First-principles data

According to PBEsol on HSE06 geometries, the Al$_\text{Si}$-F$_\text{O}$ associate in alpha-quartz SiO$_2$ in P3$_2$21, No. 154 (charge +1, spin 1/2, about C1 symmetry, nucleus: F with 1 Si at 1.68 Å and 1 Al at 1.81 Å, part of the defect, 2.77 Å from the atom with the most spin) (remark: HSE06, which gave the structure, may spread the hole too far; in a test radical the isotropic part was over 25% off the all-electron value) has a Fermi contact hyperfine constant for ¹⁹F of -7.87 MHz and a ¹⁹F dipolar hyperfine coupling T (A∥ = A$_{iso}$ + 2T) of 1.04 MHz. According to PBEsol on HSE06 geometries, Al on Hf's site next to interstitial F in monoclinic HfO2 in P21/c (charge -1, spin 1/2, about C1 symmetry, nucleus: F with 3 Hf at 2.12 to 2.66 Å and 3 O at 2.36 to 2.42 Å, part of the defect, 2.36 Å from the atom with the most spin) (remark: this charge is never the stable one; in a test radical the isotropic part was over 25% off the all-electron value) has a Fermi contact hyperfine constant for ¹⁹F of -6.77 MHz and a ¹⁹F dipolar hyperfine coupling T (A∥ = A$_{iso}$ + 2T) of 4.80 MHz. At the DD-PBE0 on HSE06 geometries level, the Au$_\text{Si}$-F$_\text{i}$ associate in Si (charge +1, spin 1/2, about Cs symmetry, nucleus: F with 1 Si at 1.62 Å, part of the defect, 3.19 Å from the atom with the most spin) (remark: rough, as it's sensitive to the k-mesh) shows a Fermi contact hyperfine constant for ¹⁹F of -6.01 MHz and a ¹⁹F dipolar hyperfine coupling T (A∥ = A$_{iso}$ + 2T) of 4.41 MHz. According to DD-PBE0 on HSE06 geometries, F on O's site next to Li on Zn's site in InGaZnO4 in P2/m (Ga and Zn ordered in rows, charge +1, spin 1/2, on the O site with 3 In and 1 Zn at a mean 2.12 Å, about Cs symmetry, nucleus: F with 1 Li at 2.08 Å and 3 In at 2.28 to 2.32 Å, part of the defect, 2.83 Å from the atom with the most spin) has a Fermi contact hyperfine constant for ¹⁹F of -2.73 MHz, a ¹⁹F dipolar hyperfine coupling T (A∥ = A$_{iso}$ + 2T) of 10.6 MHz and a Voronoi atomic spin population ρ of 0.003 electrons.